Task: estimate the DFT (PBEsol) result for vacancy-ordered double perovskite TiRb2Cl6 (space group Fm-3m).
Answer: maximum phonon frequency at Γ (simulation cell) 328.9 1/cm

Q: What does DFT (LDA) give for MgCuZn (space group I4mm)?
A: The volume per atom is 14.1 Å³/atom.

Task: estimate the PET-OMAD-S (machine-learned potential) result for AlGaBa2 (space group R3m).
Answer: E_f -0.32 eV/atom

Task: estimate the HISS+SOC result for La2SrS2F4 (space group I4/mmm) ((001) biaxial strain, ε = -0.5%).
Answer: calculated E_g (direct) 3.029 eV, strain energy per atom 0.461 meV atom⁻¹ and mean in-plane normal stress in the tension-positive convention -0.825 GPa

Task: estimate the DFT (LDA) result for Cu4Pd (space group I4/m) ([001] axis strained uniaxially by +2.25%).
Answer: density of states within about 0.2 eV of the Fermi energy 0.314 states/eV per atom, strain energy per atom 1.574 meV atom⁻¹ and uniaxial stress σ (positive in tension) 2.063 GPa

Q: What does DFT (r2SCAN) give for GaCu5 (space group Cmmm) (ε_biax = +2% in the (001) plane, all other strains zero)?
A: The lowest zone-centre optic mode frequency (negative when imaginary) is 125.8 1/cm.

Task: estimate the DFT (r2SCAN) result for RhNb3 (space group Pm-3n) ([110] axis strained uniaxially by -1%).
Answer: ρ_calc 9.322 g/cm³, average nearest-neighbor distance ⟨d_NN⟩ 2.641 Å, shortest center-to-vertex distance in the Nb coordination polyhedron 2.568 Å, d_max from Nb to its first coordination shell 3.163 Å and ⟨ε_⊥⟩ 0.336 %

Q: What does PBE0 give for Al5Sb3Se3 (space group Pmm2)?
A: The calculated band-gap energy is 2.10 eV.

Q: What does DFT (PBEsol) give for Ag3TeO4F (space group P-43m)?
A: The volume per atom is 15.3 Å³/atom.

Task: estimate the hybrid DFT (HSE06) result for IrPdGeSi (space group Cmmm).
Answer: volume per atom 14.7 Å³/atom

Q: What does r2SCAN+SOC give for B5N3PAs (space group Imm2)?
A: The E_f is -0.34 eV/atom.

Task: estimate the DFT (r2SCAN) result for CoKSe2 (space group R3m).
Answer: volume per atom 21.3 Å³/atom

Task: estimate the PET-MAD-S 1.6 (machine-learned potential) result for In2Cu2Co2TiZr (space group P-4m2) ((110) biaxial strain, ε = +1.6%).
Answer: lowest zone-centre optic mode frequency (negative when imaginary) 49.71 1/cm

Q: What does DFT (LDA) give for Zn4SSe2Te (space group Pmm2)?
A: The volume per atom is 22.2 Å³/atom.

Q: What does PET-OMAD-S (machine-learned potential) give for Al2InSc3N6 (space group P-3m1)?
A: The elastic stiffness constant C44 is 109.0 GPa, the Hill-averaged Poisson ratio is 0.254, the longitudinal wave velocity of the polycrystalline aggregate is 8.676 km s⁻¹, the shear sound speed (polycrystalline) is 4.985 km s⁻¹ and the elastic-constant Debye temperature T_D is 754.3 K.

Task: estimate the r2SCAN+rVV10 result for Hf3TiSe5Te3 (space group P3m1).
Answer: a-axis length 3.773 Å, length of lattice vector c 25.69 Å, ρ_calc 7.134 g/cm³, average nearest-neighbor distance ⟨d_NN⟩ 2.710 Å, shortest center-to-vertex distance in the Hf coordination polyhedron 2.672 Å and d_max from Hf to its first coordination shell 2.850 Å